Calculated properties

At the r2SCAN meta-GGA level, lenaite (AgFeS₂) (gap: own, wavelength: 589, thickness: 500) shows a calculated offset of the absorption edge above E_g of 0.36 eV, a calculated Kane energy E_P of the lowest direct interband transition of 0.53 eV, an index of refraction at 589 nm of 3.41 and an optical birefringence at 589 nm of 0.517.
According to revTPSS, orthorhombic intermetallic LaNi₂ZnAl₄ [Immm, #71] has a formation energy from the elements of -0.5 eV per atom.
At the the study of adsorption in HSE06 (starting from r2SCAN's structures) level, a (012) slab of monoclinic titanium molybdenum boride (Ti₃MoB₄) [Pm, #6] (remark: on one of two sides that nearly tie) shows a hydrogen adsorption energy calculated with the HSE06 hybrid functional of -1.168 eV.
At the r2SCANh level, monoclinic barium zinc tin oxide (Ba₇ZnSn₁₂O₃₂) [Cm, #8] shows a calculated electronic band gap of 3.3 eV.
According to r2SCAN+rVV10, orthorhombic ordered Mg₀.₄Cd₀.₆Se [Cmc2₁, #36] has a mass density of 4.73 g/cm^3, an energy relative to competing phases of 9 meV atom⁻¹ and a crystal binding energy relative to isolated atoms of 3.13 eV per atom.
At the r2SCAN meta-GGA level, the orthorhombic CaSiO₃(110) surface [Imma, #74] shows a surface energy γ of 1.1 J/m².
At the r2SCAN meta-GGA level, tetragonal Cu₂MgSiS₄ [I-42m, #121] shows a mass density of 3.44 g/cm^3, an energy relative to competing phases of 3 meV atom⁻¹ and a crystal binding energy relative to isolated atoms of 4.09 eV per atom. Experiment gives Cu2MgSiS4 (phase not stated) a density of 3.392 g/cm³ (X-ray density, orthorhombic).
According to r2SCAN meta-GGA, Ca2HgZnS4 [I-42m] has a formation energy from the elements of -1.3 eV per atom.
At the r2SCAN meta-GGA level, monoclinic Sr₂Ti₆O₁₁N₂ [C2/m, #12] shows a mass density of 4.28 g/cm^3, an energy relative to competing phases of 19 meV atom⁻¹ and a crystal binding energy relative to isolated atoms of 6.55 eV per atom.
At the r2SCAN meta-GGA level, a (103) slab of tetragonal zirconium nickel silicide (ZrNi₂Si₂) [I4/mmm, #139] (nonmagnetic calculation) shows a surface energy γ of 1.8 J/m².
At the r2SCAN meta-GGA level, SrLaCl5 [C2/c] shows a formation energy from the elements of -2.8 eV per atom.
According to r2SCAN meta-GGA, a (110) slab of cubic manganese iron germanide (Mn₂FeGe) [F-43m, #216] has an E_vac − E_F of 4.5 eV.
At the r2SCAN meta-GGA level, the monoclinic LaVO₄(011) surface shows a VBM depth below vacuum of 7.3 eV.
At the r2SCAN meta-GGA level, the (150) surface of HfPtZn2 [Cmcm] shows a surface energy γ of 1.5 J/m².
At the a hydrogen-like model (on r2SCAN+rVV10's band mass) level, an interstitial Ag atom in rhombohedral ordered Mg₀.₅Hg₀.₅Te [R3m, #160] (remark: a hydrogen-like estimate) shows a depth of the donor charge transition level from the CBM of 0.01 eV and an ionization energy of the deepest defect level, measured from the nearer band edge of 0.01 eV.
At the r2SCAN meta-GGA level, the orthorhombic intermetallic Hf₃Os(112) surface [Immm, #71] shows a surface energy γ of 2.1 J/m².
According to the study of a defect (r2SCAN, against HSE06's band edges), Ga incorporated on the Si sublattice in tetragonal CdZnSi₂P₄ [I-4, #82] has an E_form (mid-gap Fermi level, growth conditions favoring the defect) of 0.37 eV and a mid-gap defect formation energy minimised over sites and allowed chemical potentials of 0.22 eV.
According to the study of a defect (r2SCAN, against HSE06's band edges), interstitial Cu in Sr2PtTiO6 [I4/m] has an E_form (mid-gap Fermi level, growth conditions favoring the defect) of 4.14 eV and a ΔE_f of the interstitial (E_F at mid-gap, μ of the pure element) of 3.05 eV.
At the r2SCAN meta-GGA level, tetragonal intermetallic TiPd₂Zn [I4/mmm, #139] shows a mass density of 9.32 g/cm^3, an energy relative to competing phases of -22 meV atom⁻¹, a crystal binding energy relative to isolated atoms of 4.22 eV per atom and an electronic density of states at the Fermi level N(E_F) of 0.32 per eV per atom.
At the r2SCAN meta-GGA level, tetragonal intermetallic V₅Mn₄Os [P4/mmm, #123] shows an average volume per atom of 13 Å^3/atom.
According to r2SCAN meta-GGA, the (001) surface of BaSr(O2)2 [C2/m] has a surface energy γ of 0.5 J/m².
According to r2SCAN+rVV10, CsAlTe2 [I4/mcm] has an average volume per atom of 37 Å^3/atom.
According to HSE06 hybrid DFT, tetragonal KNaLaNbO₅ [P4/nmm, #129] has a formation energy from the elements of -2.8 eV per atom.
At the r2SCAN+rVV10 level, Ba2CaP2 [Ibam] shows a bulk modulus B_0 of 38 GPa.
At the DD-r2SCANH with spin-orbit coupling level, monoclinic BeGeAsP [Cc, #9] shows a bandgap difference (lowest direct − fundamental, DD-r2SCANH) of 0.41 eV.
At the HSE06 hybrid DFT level, cubic barium scandium oxide (BaScO₃) [Pm-3m, #221] shows an average volume per atom of 15 Å^3/atom.
According to r2SCAN meta-GGA, the trigonal ordered Mg₁.₅Zn₀.₅Au(10-10) surface [P-3m1, #164] has an E_vac − E_F of 3.8 eV.
At the HSE06 hybrid DFT level, trigonal strontium zinc tantalum oxide (Sr₇ZnTa₃₂O₈₈) [P312, #149] shows a bandgap calculated with spin–orbit coupling (SOC) of 4.78 eV.
According to an estimate of Ce³⁺'s light (r2SCAN+U ΔSCF and a learned potential's force constants, scaled to measurement), SrAl2O4 [P21] has an estimated Ce³⁺ 5d→4f emission energy of 3.34 eV.
At the the study of doping limits (r2SCAN+rVV10, against HSE06's band edges) level, orthorhombic copper mercury aluminum telluride (CuHg₂AlTe₄) [Pmn2₁, #31] shows an n-type doping limit (E_CBM − E_F) of 0.42 eV, a p-type Fermi level limit above E_v of 0.03 eV and a higher of the two doping limits, each measured into the gap from its band edge of 0.42 eV.
According to r2SCAN+DMFT at 600 K with a fixed double counting, monoclinic intermetallic Fe₅Al [C2/m, #12] (double counting: fixed, kelvin: 600) has a magnetic-ion share of the DMFT DOS at the gap edge where that share is smaller (0 if gapless or if a wide band sets the gap) of 0.00 %.
According to HSE06 hybrid DFT, trigonal calcium ruthenium vanadium oxide (Ca₂₄Ru₅VO₃₆) [P-3, #147] has a calculated electronic band gap of 2.0 eV.